Simulation summary

DFT (r2SCAN) gives TiAgZnGa [P4mm] a density of states within about 0.2 eV of the Fermi level of 0.399 states/eV per atom, a mean Fermi velocity of 5.096 10⁵ m/s, a Drude plasma energy (mean over directions) of 4.504 eV, a Drude plasma energy (in the basal plane) of 4.448 eV, a Drude plasma energy (along c) of 4.613 eV and a resistivity times mean free path, ρλ (mean over directions) of 14.32 10⁻¹⁶ Ω m².

hybrid DFT (HSE06) gives Sr2HfZr2O8 [C2/m] a highest zone-centre vibration of the computed cell of 663.8 cm⁻¹ and an energy of mixing from Sr2Hf3O8 and Sr2Zr3O8 in the C2/m structure of -1.903 meV/atom.

DFT (r2SCAN) gives rhombohedral In2Al2PAs3 [No. 160] a formation energy of -0.49 eV per atom.

DFT (r2SCAN) predicts that monoclinic ordered Ga0.25In0.75As [No. 10] (P = 1.5 GPa) has a density of states within about 0.2 eV of the Fermi level of 0.349 states/eV per atom.

DFT (r2SCAN) predicts that Fr2NaTlF6 [Fm-3m] has a formation energy of -2.65 eV per atom.

DFT (PBEsol) predicts that cubic SbRh3 [No. 221] (-2.4% (001) biaxial strain) (remark: without LO-TO splitting) has a highest zone-center phonon of 255 cm⁻¹.

rev-vdW-DF2 predicts that cubic RuRhZnSn [No. 216] has a density of states within about 0.2 eV of the Fermi level of 0.309 states/eV per atom and a mean Fermi velocity of 7.347 10⁵ m/s.

LDA (VWN) predicts that tetragonal Sc3WRu4 [No. 123] has a calculated band gap of 0.00 eV.